DFT results

According to r²SCAN+rVV10, F-43m BN(110) on F-43m InP(110) has a work of separation (WoS) of 0.245 J/m², a shortest interfacial contact distance of 3.07 Å and an interface dipole potential of -0.124 eV.
According to r²SCAN+rVV10, the SnO$_{2}$(110) [P4$_{2}$/mnm]/BeS(110) [F-43m] interface has a work of separation (WoS) of 0.654 J/m², a shortest interfacial contact distance of 1.59 Å and an interface dipole potential of -0.0120 eV.
At the r²SCAN+rVV10 level, the TiPtSn(110) [F-43m]/InP(110) [F-43m] interface shows a work of separation (WoS) of 2.27 J/m², a shortest interfacial contact distance of 2.58 Å and an interface dipole potential of 0.465 eV.
According to r²SCAN+rVV10, the Ni$_{3}$S$_{2}$(10-11) [R32]/MgAl$_{2}$C$_{2}$(0001) [P-3m1] interface (remark: this method failed a lab check: work of separation) has a work of separation (WoS) of 1.25 J/m².
According to r²SCAN+rVV10, the TaSi$_{2}$(0001) [P6$_{4}$22]/ZrO$_{2}$(111) [Fm-3m] interface (remark: this method failed a lab check: work of separation) has a work of separation (WoS) of 1.51 J/m².
According to r²SCAN+rVV10, the AlGaAs$_{2}$(112) [P-4m2] [zincblende (110)]/CuInSe$_{2}$(110) [I-42d] interface, coincidence cell 2 has a work of separation (WoS) of 1.41 J/m², a shortest interfacial contact distance of 2.35 Å and an interface dipole potential of -0.00509 eV.
At the r²SCAN+rVV10 level, the YSi$_{2}$(10-10) [P6/mmm]/Ag$_{2}$SO$_{4}$(011) [Fddd] interface (remark: this method failed a lab check: work of separation) shows a work of separation (WoS) of 1.32 J/m².
According to r²SCAN+rVV10, the MoTe$_{2}$(0001) [P6$_{3}$/mmc]/ScN(100) [Fm-3m] interface has a work of separation (WoS) of 0.542 J/m², a shortest interfacial contact distance of 3.20 Å and an interface dipole potential of 0.396 eV.
At the r²SCAN+rVV10 level, Fm-3m Au(111) on P63/mmc Zn(0001) shows a work of separation (WoS) of 2.01 J/m², a shortest interfacial contact distance of 2.58 Å and a work function of the film minus that of the substrate of 0.931 eV.
At the r²SCAN+rVV10 level, Cmc21 ZrGeTe4(010) on Fd-3m Si(110), fit 4 shows a work of separation (WoS) of 0.563 J/m², a shortest interfacial contact distance of 2.52 Å and an interface dipole potential of -0.401 eV.
According to r²SCAN+rVV10, the MoTe$_{2}$(0001) [P6$_{3}$/mmc]/GaF$_{3}$(0001) [R-3c] interface has a work of separation (WoS) of 0.126 J/m², a shortest interfacial contact distance of 3.05 Å and an interface dipole potential of -1.16 eV.
According to r²SCAN+rVV10, the MoSe$_{2}$(0001) [P6$_{3}$/mmc]/AlP(110) [F-43m] interface has a work of separation (WoS) of 0.256 J/m², a shortest interfacial contact distance of 3.35 Å and an interface dipole potential of -0.0368 eV.